r2SCAN gives orthorhombic CaYAg$_2$Ga$_4$ (space group Amm2, No. 38) an elastic constant C$_{11}$ of 131 GPa, an elastic constant C$_{12}$ of 52.8 GPa, an elastic constant C$_{13}$ of 36.4 GPa, an elastic constant C$_{22}$ of 145 GPa, an elastic constant C$_{23}$ of 38.3 GPa and an elastic constant C$_{33}$ of 146 GPa.